* GeNa8O6 (P6_3cm, hexagonal): r²SCAN hole mass (in the ab plane) 8.4 m_e
* Ca6Bi3As (P21/c): r2SCAN+rVV10 hole mass (at 17° from c) 0.40 m_e, hole mass (along b) 1.2 m_e, hole mass (at 17° from the normal to the bc plane) 2.6 m_e
* Er2(C2O4)(HPO3)2·4H2O (P-1, triclinic): r²SCAN hole mass (at 12° from c) 5.1 m_e, hole mass (at 25° from [1−1−1]) 27 m_e, hole mass (at 24° from [110]) 50 m_e
* CH6ClN2NaO2 (Pmn2_1, orthorhombic): r2SCAN+rVV10 hole mass (along c) 2.5 m_e, hole mass (along b) 5.5 m_e
* Co4InO8 (Cm): r2SCAN+U hole mass (along b) 5.1 m_e, hole mass (at 17° from the normal to the ab plane) 5.2 m_e, hole mass (at 17° from a) 6.1 m_e
* GeNa3O8Sc3 (R-3m, rhombohedral): r²SCAN hole mass (in the ab plane) 2.9 m_e, hole mass (along c) 4.8 m_e
* ordered InSe0.75S0.25 (P6_3mc, hexagonal): r2SCAN+rVV10 hole mass (in the ab plane) 1.9 m_e, hole mass (along c) 0.13 m_e
* CrNbO4 (I-4m2): r2SCAN+U hole mass (in the ab plane) 2.0 m_e, hole mass (along c) 3.7 m_e
* C12H12N2O2S2 (P-1, triclinic): r2SCAN+rVV10 hole mass (at 6° from [1−1−1]) 12 m_e, hole mass (at 17° from the normal to the bc plane) 30 m_e
* loellingite iron diarsenide: r²SCAN hole mass (along a) 1.4 m_e, hole mass (along b) 2.4 m_e, hole mass (along c) 2.6 m_e
* KLi3B4O8 (R-3): r²SCAN hole mass (in the ab plane) 17 m_e, hole mass (along c) 7.7 m_e
* Zn2PdF8 (C2/m): r²SCAN hole mass (at 4° from [10−1]) 2.8 m_e, hole mass (along b) 4.6 m_e, hole mass (at 20° from the normal to the ab plane) 5.2 m_e
* ordered Sr0.5Ca0.5F2 (P4/mmm, tetragonal): r²SCAN hole mass (in the ab plane) 2.7 m_e, hole mass (along c) 4.2 m_e
* Br2GdO2Sb (P4mm, tetragonal): r2SCAN+rVV10 hole mass (in the ab plane) 0.88 m_e, hole mass (along c) 9.9 m_e
* Na2PH (Cmcm): r²SCAN hole mass (along b) 1.5 m_e, hole mass (along a) 1.6 m_e, hole mass (along c) 1.7 m_e
* barium monoferrite (BaFe2S4) (I4/m): r²SCAN hole mass (in the ab plane) 5.4 m_e, hole mass (along c) 0.77 m_e
* BaCr2S4 (Pmmn, orthorhombic): r²SCAN hole mass (along a) 4.9 m_e, hole mass (along c) 6.9 m_e, hole mass (along b) 32 m_e
* C23H14O3 (P-1, triclinic): r2SCAN+rVV10 hole mass (at 5° from c) 5.1 m_e, hole mass (at 5° from the normal to the ac plane) 27 m_e
* Bi2CdO6Pb (R3, rhombohedral): r²SCAN hole mass (in the ab plane) 3.4 m_e, hole mass (along c) 15 m_e
* Ag2Br2HgSe (Cmc2_1, orthorhombic): r2SCAN+rVV10 hole mass (along b) 0.82 m_e, hole mass (along a) 2.5 m_e, hole mass (along c) 5.3 m_e
* Ag2Cl6MnSr (R-3, rhombohedral): r2SCAN+U+rVV10 hole mass (in the ab plane) 5.0 m_e, hole mass (along c) 36 m_e
* Pb6In10S21 (C2/m): r²SCAN hole mass (along c) 0.96 m_e, hole mass (along b) 1.8 m_e, hole mass (normal to the bc plane) 17 m_e
* BaPd2S4Sn (C2, monoclinic): r²SCAN hole mass (along a) 0.85 m_e, hole mass (along b) 0.95 m_e, hole mass (normal to the ab plane) 7.9 m_e
* AlCu2InS2Se2 (P1, triclinic): r²SCAN hole mass (at 20° from [101]) 0.46 m_e, hole mass (at 9° from b) 1.3 m_e, hole mass (at 14° from [1−1−1]) 4.2 m_e